ordered Ga$_{0.375}$Al$_{0.625}$ (space group Cmmm)
functional: PET-OMAD-S (machine-learned potential)
shear modulus (VRH average): 17.71 GPa
Young's modulus (Voigt–Reuss–Hill average): 49.01 GPa
ν$_{VRH}$: 0.383
aggregate compressional wave velocity V$_{P}$: 4.649 km/s
transverse sound velocity v$_{t}$ of the polycrystalline aggregate: 2.023 km/s
Debye temperature from elastic constants: 267.2 K

N5 Ta2 Ti2 V1 (space group P$\bar{6}$m2)
functional: HISS
density of states within about 0.2 eV of the Fermi energy: 0.336 states/eV per atom